Simulation summary

According to harmonic transition-state theory on r2SCAN+rVV10//rev-vdW-DF2, the reaction Ni(iPr-amd)2* + H* → Ni(iPr-amd)* + HiPr-amd* on Ni/Si-terminated NiSi(111) (HiPr-amd: N,N'-diisopropylacetamidine, iPr-amd: N,N'-diisopropylacetamidinate) (remark: the same calculation in rev-vdW-DF2 missed its lab check on barriers; the path may rise further; the barrier may be far too high, as the path may not begin at the reactant's lowest pose; only an estimate, as no saddle converged) has a common logarithm of the rate constant of the forward reaction in s⁻¹ per site, at 200 °C and unit coverages of -6.0, a common logarithm of the rate constant of the forward reaction in s⁻¹ per site, at 300 °C and unit coverages of -2.9, a common logarithm of the rate constant of the forward reaction in s⁻¹ per site, at 400 °C and unit coverages of -0.7 and a lg(k_rev/s⁻¹) at 300 °C, site-normalised, unit coverages of -22.7.
According to r2SCAN with spin–orbit coupling, MoIr3 [P63/mmc] (remark: not checked against measurements) has a ρλ along the a axis at constant λ of 10.3 ×10⁻¹⁶ Ω m², a (ρ₀λ)_c, constant mean free path of 8.92 ×10⁻¹⁶ Ω m² and a product of bulk resistivity and electron mean free path, averaged over current directions, with constant mean free path of 9.80 ×10⁻¹⁶ Ω m².
At the PBEsol on r2SCAN geometries level, an excess Rh atom in non-crystalline Ti37Al27C36 (relaxed from the largest voids, mean over sites) (remark: not checked against measurements; a learned potential made the glass) shows a solution energy with respect to elemental bulk Rh of -1.45 eV.
At the HSE06 level, Cl on Se's site beside a vacancy of Se across the layer in free-standing monolayer 2H-WSe2 (remark: such values missed their lab check) shows a (+/0) CTL above the VBM of 0.74 eV, a (+/0) CTL below the CBM of 1.34 eV, a (+1/0) charge transition level relative to the vacuum level of -4.73 eV, a (0/−) CTL above the VBM of 1.75 eV, a (0/−) CTL below the CBM of 0.32 eV and a (0/-1) charge transition level relative to the vacuum level of -3.72 eV.
At the rev-vdW-DF2 level, splitting of chemisorbed SiF2I into adsorbed SiF2 and an iodine adatom on Si-terminated Mo3Si(110) (remark: not checked against measurements) shows a ΔEr (each adsorbed species calculated separately) of 0.20 eV.
According to r2SCAN + T-matrix and Boltzmann transport, a C dopant on an O site in bixbyite In2O3 [No. 206] (charge -1, 1 unpaired electron, no free-carrier scattering, 1e20 defects/cm³) (remark: this method missed its lab check on dopants that give free carriers; leaves out scattering by the defect's spin or reorientation; the change in the bonds probably reaches beyond the atoms calculated) has a mean phonon-defect scattering rate τ⁻¹ at 0.5 THz from the mass perturbation VM alone of 1.9e-05 ns⁻¹, a mean phonon-defect scattering rate τ⁻¹ at 1 THz from the mass perturbation VM alone of 0.00028 ns⁻¹, a mean phonon-defect scattering rate τ⁻¹ at 1.5 THz from the mass perturbation VM alone of 0.0014 ns⁻¹, a mean phonon-defect scattering rate τ⁻¹ at 2 THz from the mass perturbation VM alone of 0.0041 ns⁻¹, a mean phonon-defect scattering rate τ⁻¹ at 3 THz from the mass perturbation VM alone of 0.015 ns⁻¹ and a mean phonon-defect scattering rate τ⁻¹ at 4 THz from the mass perturbation VM alone of 0.018 ns⁻¹.
According to harmonic transition-state theory on r2SCAN+rVV10//rev-vdW-DF2, loss of hydrogen to the surface, cyclo[C(CH2CH3)CH2CH2CH2CH]* → cyclo[C(CH2CH3)CH2CH2CHCH]* + H*, on Ru/Si-terminated CsCl-type RuSi(110) (remark: the same calculation in rev-vdW-DF2 missed its lab check on barriers) has a log10 of the forward rate coefficient in s⁻¹ at 200 °C of 4.5, a log10 of the forward rate coefficient in s⁻¹ at 300 °C of 5.9, a log10 of the forward rate coefficient in s⁻¹ at 400 °C of 7.0, a lg(k_rev/s⁻¹) at 300 °C, site-normalised, unit coverages of 7.5 and a log10 of the reaction probability per incident gas molecule at 300 °C of -3.5.
At the optB88-vdW//rev-vdW-DF2 level, the reaction C2H5* → C2H4* + H* on Al/Co-terminated CoAl(110) (remark: not checked against measurements) shows a ΔEr (each adsorbed species calculated separately) of -0.62 eV.
According to r2SCAN+rVV10 on rev-vdW-DF2 geometries, an ordered monolayer of the phosphonic acid C12H27O3P (R-PO(OH)2 → RPO3H* + ½ H2, R = dodecyl) on bare Ir(111) (4.49 molecules per nm², 2 per cell) (remark: not checked against measurements; a thicker slab probably binds a little more strongly) has a ΔE_rxn per molecule (vs uncoated surface + gas, negative if favourable) of -2.46 eV.
At the r2SCAN-D4//ωB97X-D3(BJ) level, the formation of the BI2⁺/Br⁻ ion pair in electron collisions with free BBrI2 molecules (remark: not checked against measurements) shows a thermodynamic threshold (T = 0 K) of 7.63 eV.
At the scalar-relativistic CCSD(T) level, a free pair of neutral calcium and iodine atoms (lowest electronic state found, relative to the separate atoms) (remark: not checked against measurements) shows an interatomic potential energy U(r) at r = 1.3 Å of 63.42 eV, an interatomic potential energy U(r) at r = 1.4 Å of 45.09 eV, an interatomic potential energy U(r) at r = 1.5 Å of 31.92 eV, an interatomic potential energy U(r) at r = 1.6 Å of 22.49 eV, an interatomic potential energy U(r) at r = 1.8 Å of 10.35 eV and an interatomic potential energy U(r) at r = 2 Å of 3.603 eV.
According to RPBE on r2SCAN geometries, W diffusing interstitially in TiB2 [No. 191] (remark: not checked against measurements) has an activation energy for migration within the (001) plane of 1.54 eV, an upper bound on the barrier to 3D long-range migration, Em of 2.21 eV, an E_int − E_min, with E_int for the true interstitial and E_min for the lowest-energy form, on a host site of 0.91 eV and a direct interstitial hopping barrier (no intermediate substitutional configuration) of 0.63 eV.